Task: estimate the r2SCAN meta-GGA result for Re at the Σ11 (332)[11̄0] symmetric tilt grain boundary in bcc Mo (0.93 nm² per solute atom) (remark: this method missed its lab check).
Answer: segregation energy from a substitutional site in bulk Mo (negative if bound) (most stable site) -0.51 eV